DFT results

Within PBEsol on r²SCAN geometries, Na replacing Zr in hexagonal ZrB2 (P6/mmm) (remark: not checked against measurements; may not be converged with the cell's size) is found to have a dissolution energy of Na with elemental bulk Na and Zr as reference states of 4.60 eV.
Within PBEsol on r²SCAN geometries, an extra Ti atom in amorphous Ru46W28N26 (relaxed from the largest voids, mean over sites) (remark: not checked against measurements; a learned potential made the glass; the glass settled further at some sites) is found to have a dissolution energy relative to bulk Ti of -1.84 eV.